Computed values

| Formula | System | Method | Remark | Result |
|---|---|---|---|---|
| baddeleyite-type hafnia | Cu_i-Sr_Hf, net charge +1 e | r2SCAN | - | QTAIM charge of a single O atom 1.4 Å away from the defect centre -1.15 e; QTAIM charge of a single O atom 1.5 Å away from the defect centre -1.15 e; QTAIM charge of a single O atom 2.4 Å away from the defect centre -1.35 e; QTAIM charge of a single O atom 2.7 Å away from the defect centre -1.28 e; QTAIM charge of a single Hf atom 2.8 Å away from the defect centre 2.60 e; QTAIM charge of a single O atom 2.9 Å away from the defect centre -1.35 e |
| (101) face of alpha-cristobalite (SiO2) bearing 4.9 silicon-bonded CH3 groups per square nanometer | O atom (in O4Ru; bonded to Ru, and to C of the surface) of reacted RuO4 (turned into CH3O4Ru (with CH3 from the slab, on Si)), adsorption density 0.61 nm⁻² | r2SCAN on r2SCAN+rVV10 geometries | other products may be lower; less sure, as electrons probably drifted into a level that the hole pulls down | net Bader charge of the core-ionized oxygen atom, core-hole charge included -0.58 e; core-hole-induced increase in the adsorbate's Bader electron count (overestimates CT) 0.34 |
| surface-hydroxylated m-ZrO2(001) (7.5 OH_br/nm²) | surface O atom (bonded to 2 Zr, and to Ta of the adsorbate; 0.6 Å below the adsorbate-free surface's top heavy atom; one of 2 alike) beside the adsorbed product of the step O-H* + Ta(NtBu)(NEt2)3 → O-Ta(NtBu)(NEt2)2* + HNEt2, adsorption density 0.93 nm⁻² | r2SCAN on r2SCAN+rVV10 geometries | the product may have lower forms | atoms-in-molecules (AIM) charge on O in the ground state -1.32 e; net Bader charge of the core-ionized oxygen atom, core-hole charge included -0.82 e; spread of initial-state O 1s binding-energy shifts over like sites (maximum minus minimum) 0.16 eV |